- Pb2CoTeO6 in C2/m, Ni substituting for Co, 1 in 4: HSE06 (remark: doubtful: it includes the strain energy of another functional's geometry) substitution energy E_sub 0.3 eV
- VSe (vanadium monoselenide) in P63/mmc, P_V center, 1 out of 18: r2SCAN (remark: not the ground state) substitution energy E_sub 3.0 eV
- Cd4Zn2S3Te3 in P1, Bi_Cd center (site 3 of 4), 1 out of 8: LDA (remark: doubtful: it includes the strain energy of another functional's geometry) substitution energy E_sub 1.8 eV
- cubic SrTiO3 in Pm-3m, Gd substituting for Sr, 1 in 8: PBEsol (remark: doubtful: the cell's symmetry or starting geometry may have kept it from a lower structure) substitution energy E_sub -0.3 eV
- Ca3ZnAl3Sn2 in P31m, Sb_Sn center, 1 out of 12: PET-MAD-S 1.6 (machine-learned potential) substitution energy E_sub -0.6 eV
- TaNi9Sb2 in P4/mmm, Nb substituting for Ta, 1 in 4: PBEsol substitution energy E_sub 0.3 eV
- Ba3Zn3Ga in P-1, K_Ba center (7-fold site), 1 out of 12: r2SCAN substitution energy E_sub 0.6 eV
- PtNi3Ge2 in P4mm, Pb_Ge center (next to 5 Ni and 4 Pt), 1 out of 8: GAM (remark: doubtful: it includes the strain energy of another functional's geometry) substitution energy E_sub 2.3 eV
- Ir8In in I4/mmm, Ni_Ir center (next to 2 In and 10 Ir), 1 out of 24: PBEsol substitution energy E_sub -0.2 eV
- Pt2Si (diplatinum silicide) in P31m, Re_Pt center (4-fold site), 1 out of 18: PET-OMat-S (machine-learned potential) substitution energy E_sub 1.8 eV
- LiCuAl2Se4 in I-42m, Ga_Al center, 1 out of 8: r2SCAN substitution energy E_sub 0.8 eV
- CaRh4As3 in P4/mmm, Ge_As center (8-fold site), 1 out of 12: PBEsol substitution energy E_sub -0.4 eV
- In4N2AsSb in Pmm2, Te_As center, 1 out of 4: r2SCAN substitution energy E_sub 0.2 eV
- SrCa2Zn2 in P4/mbm, Cd_Zn center, 1 out of 12: r2SCAN+D4 substitution energy E_sub -0.2 eV
- Ce3AlC in Pm-3m, Zn_Al center, 1 out of 8: r2SCAN (remark: doubtful) substitution energy E_sub 0.7 eV
- SrPtCuZn in R3m, Hg_Zn center, 1 out of 8: SevenNet-l3i5 (machine-learned potential) substitution energy E_sub 0.6 eV
- TaMoRu3Pt3 in P-6m2, Cu_Pt center, 1 out of 9: LDA (remark: doubtful: it includes the strain energy of another functional's geometry) substitution energy E_sub 1.0 eV
- ordered In0.875Ga0.125Te in C2, Sn_In center (site 5 of 5), 1 out of 14: r2SCAN substitution energy E_sub 1.1 eV
- CoTeS, Se substituting for S in a sheet, 1 in 12: LDA (remark: doubtful: it includes the strain energy of another functional's geometry) substitution energy E_sub 0.3 eV
- orthorhombic AgCNS in Pnnm, Fe_Ag center, 1 out of 8: HSE06 (remark: doubtful: it includes the strain energy of another functional's geometry) substitution energy E_sub 0.2 eV
- Mg2CdZnTe4 in Amm2, Al_Cd center, 1 out of 4: PET-OMat-S (machine-learned potential) substitution energy E_sub 0.5 eV
- Ba4As2ClI in P2/m, Se_Cl center, 1 out of 4: AM05 (remark: doubtful: it includes the strain energy of another functional's geometry) substitution energy E_sub 1.4 eV
- ZrNbTe4 in P-3m1, Cr_Nb center, 1 out of 4: rVV10 substitution energy E_sub 0.7 eV
- calcium metagermanate wollastonite, Cu_Ge center (site 2 of 3), 1 out of 6: LDA (remark: doubtful: it includes the strain energy of another functional's geometry) substitution energy E_sub 6.4 eV